formula & symmetry & system & method & remark & result \\
\hline
SnVS$_{2}$Se$_{2}$ & Pm & - & PBE+D3(BJ) & - & energy of formation -0.54 eV/atom \\
Ti$_{2}$InLiO$_{6}$ & R3 & neutral In monovacancy (V$_{\mathrm{In}}$), relative to the pure elements, supercell of 40 atoms & PET-OMat-S (machine-learned potential) & - & defect formation energy 7.89 eV \\
Li$_{3}$PS$_{4}$ & I-42m & (100) slab, d$_{slab}$ = 11.1 Å & r2SCAN & doubtful: it includes the strain energy of another functional's geometry & surface energy 0.53 J/m2 \\
Zr3SiGe2N8 & C2 & - & PBE & - & volume 12.8 Å³/atom \\